Benchmark for CdIn2S4 (Fd-3m)

C12
- calculated, r²SCAN: 65.2 GPa
- calculated, PET-OMat-S (machine-learned potential): 55.69 GPa
- calculated, PBEsol: 64.49 GPa
- expt.: 24.6 GPa (spinel, 300 K, Brillouin scattering)